Computed values

Task: estimate the DFT-PBEsol result for ordered Mg₀.₂₅Zn₀.₇₅SiO₃ (space group No. 5) (remark: doubtful).
Answer: direction-averaged hole mass mh (harmonic mean) 3.306 m₀